Compound, Space group, System, Theory, Remark, Formation energy per atom [eV atom⁻¹]
BaSr2RuSb2O6, P3m1, -, HSE, doubtful: it includes the strain energy of another functional's geometry, -1.73
monoclinic Zr₂CdAu, P2₁/m, -, r²SCAN, -, -0.34
orthorhombic Fe₃Ga₂Si₄, Cmcm, -, DFT-LDA, doubtful: it includes the strain energy of another functional's geometry, -0.47
trigonal MgMn₂O₈, P3̄m1, "sheet, 1 ML", r2SCAN+rVV10, -, -1.46
PbCuF4, C2/m, -, optPBE-vdW, doubtful: it includes the strain energy of another functional's geometry, -2.09
monoclinic Mn₂TiSe₄, Cm, -, HSE, doubtful: it includes the strain energy of another functional's geometry, -1.06
orthorhombic La₅Ga₂, Ibam, -, r2SCAN+SOC, doubtful: it includes the strain energy of another functional's geometry, -0.39
orthorhombic B₄AlSb₃As₂, Imm2, -, PET-MAD-S 1.6 (machine-learned potential), -, 0.23
rhombohedral V₃Cr₄, R3m, -, SevenNet-l3i5 (machine-learned potential), -, -0.14
BeTlBr3, C2/m, -, HSE, -, -1.13
monoclinic Sr₂UAg₂S₅, C2/m, -, GGA-PBEsol, -, -1.31
orthorhombic BaCaSn, Pnma, -, r²SCAN, -, -0.83
cubic TiNbMnRu, F4̄3m, -, DFT-LDA, doubtful: it includes the strain energy of another functional's geometry, -0.36
Hf5Ga, Cmmm, -, r2SCAN+SOC, doubtful: it includes the strain energy of another functional's geometry, -0.13
AuCu3Al2, I41/amd, -, GGA-PBEsol, -, -0.25
Fe3Co4Ge2, P-3m1, -, r²SCAN, -, -0.17